DFT results

GAM gives Cu substituting for Cd (site 1 of 2) in MgCd3Te4 (Amm2) (1 in 12) a computed largest gap near EF of 0.742 eV and a computed E_gap (HOMO-LUMO) of 0.000 eV.